First-principles data

r2SCAN meta-GGA predicts that V2RhAl2 in I4/mmm has a mean Bader effective charge QB of V of 0.03 e, a mean Bader effective charge QB of Rh of -2.49 e and a mean Bader effective charge QB of Al of 1.22 e.
r2SCAN meta-GGA gives KBaBiPoO6 in P2_1/m a heat of formation of -1.6 eV per atom.
r2SCAN meta-GGA predicts that V2RhGa in P4/mmm has a net spin moment of 0.0 μB/atom.
r2SCAN+rVV10 predicts that FrTl2NbS4 in I-42m has an energy above the convex hull of 24 meV atom⁻¹, a calculated density of 5.65 g cm⁻³ and a DFT+SOC formation energy of -0.943 eV per atom.
r2SCAN shifted to the HSE06 gap gives TlNpMoO6 in P-31c a refractive index at 589 nm (E ⊥ c) of 2.37 and a refractive index along the c axis at 589 nm of 2.11.
r2SCAN meta-GGA predicts that RaAl2O4 in P6_322 has a heat of formation of -3.3 eV per atom.
r2SCAN meta-GGA predicts that Ca3Cu4Sn4 in C2/m has a product of resistivity and electron mean free path along the least favourable axis of 30.6 ×10⁻¹⁶ Ω m².
r2SCAN+U predicts that Cs2NpBr5Cl in I4mm has an occupied Br 4p band center relative to the valence band maximum of -1.12 eV, a number of electrons in occupied 3p states per Cl atom of 5.4 and an occupied Cl 3p band center relative to the valence band maximum of -1.76 eV.
r2SCAN meta-GGA gives Ca2PdCu4Ge3 in P-4m2 a width of the hyperbolic frequency range of 0.00 eV and an interband ε2 averaged over 800–2500 nm of 35.
r2SCAN meta-GGA gives La2MgRh4Ge3 in P-4m2 an average atomic basin volume of lanthanum from Bader analysis of 21.1 Å^3, an average atomic basin volume of magnesium from Bader analysis of 6.0 Å^3, an average atomic basin volume of rhodium from Bader analysis of 21.9 Å^3 and an average atomic basin volume of germanium from Bader analysis of 17.6 Å^3.
r2SCAN meta-GGA gives SrCu6Sn2 in P4/mmm an electronic density of states at the Fermi level N(EF) of 0.30 per eV per atom.
r2SCAN meta-GGA gives CaAu8In2 in C2/m a ħω_p of 5.60 eV, a root mean square (RMS) electron velocity on the Fermi surface of 9.59 ×10⁵ m/s, a bulk resistivity × electron mean free path of 15.8 ×10⁻¹⁶ Ω m², a lowest Drude plasma frequency of 4.98 eV, a maximum plasma energy ħω_p of 5.99 eV and a resistivity × MFP along the best axis of 13.7 ×10⁻¹⁶ Ω m².